Calculated properties

[PET-OMAD-S (machine-learned potential)] ZrNb5N6 (space group P-6m2, no. 187), neutral vacant niobium site (site 3 of 3), 48 atoms per supercell, pure elements as reference: defect formation energy = 1.94 eV
[HSE03+SOC] Ti2TaGe2 (space group P4/mbm), (100) surface, 6.8 Å film: E_vac − EF = 4.17 eV